Compound & System & Theory & Remark & Rh 3d5/2 core-level binding energy (CLBE, Fermi-level reference, aligned to one measured peak) [eV] & Rh 3d5/2 core-level shift with respect to the substrate line [eV] & ΔBE_initial(Rh 3d5/2) vs. substrate peak [eV] & Final-state contribution to the Rh 3d5/2 core-level shift relative to the substrate peak [eV] \\
\hline
bare Rh(111) & surface Rh atom (bonded to 9 Rh, and to Cl of the adsorbate; level with the adsorbate-free surface's top heavy atom; one of 6 alike) beside reacted SOCl2 (split into OS (on Rh) and 2 × Cl (on Rh)), coverage 1.01 per nm² & r2SCAN ΔSCF on r2SCAN+rVV10 geometries & other products may be lower & 306.85 & -0.37 & -0.42 & 0.05 \\